CsHK₂O₈Se₂ (Cm) | OFR2 | volume 17 Å³ per atom
SSc₆Sn₂ (P3̄m1) | PBEsol | volume 21 Å³ per atom
Cl₄CsCu₂Tl (I222) | MACE-MPA-0+D3(BJ) (machine-learned potential) | volume 31 Å³ per atom
Cd₃S₄Sn (I4̄2m) | HSE06 | volume 28 Å³ per atom
Fe₃Ga₁₂Ni (Amm2) | MACE-MPA-0 (machine-learned potential) | volume 16 Å³ per atom
K2AcBiTe4 (P2/m) | PBEsol | volume 38 Å³ per atom
Au₄HfMn (P4/mmm) | SevenNet-0 (machine-learned potential) | volume 18 Å³ per atom
La₃Li₂Sr (P4/mmm) | r²SCAN | volume 35 Å³ per atom
Co₅CuTi₂ (I4/mmm) | MACE-MPA-0 (machine-learned potential) | volume 12 Å³ per atom
PdScSn (P6̄2m) | r²SCAN | volume 20 Å³ per atom
CdHg3S4 (Amm2) | r²SCAN | volume 27 Å³ per atom
vanadium(III) oxyfluoride (P4₁2₁2) | r2SCAN+D3(BJ) | volume 11 Å³ per atom
Cl₆LaNa₃ (R3̄) | r²SCAN | volume 28 Å³ per atom
FeCo2Pt (P4mm) | PET-OMat-S (machine-learned potential) | volume 12 Å³ per atom
vacancy-ordered double perovskite Cs2SnBr6 (Fm-3m) | PET-MAD-S 1.6+D3(BJ) (machine-learned potential) | volume 35 Å³ per atom
Be₃Mg₃NiO₈ (C2/m) | r²SCAN | volume 8 Å³ per atom